Simulation summary

Calculations on an AuGa2/O-terminated diamond (111) Schottky junction with DFT-r2SCAN yield an interfacial energy σ of -3.19 J/m2.

With r2SCAN+rVV10, we obtain for orthorhombic Sc2Se3 (001) covered by cubic Ba3SnO (110) a shortest distance across the interface of 1.91 Å and a potential step due to the interface dipole of -2.68 eV.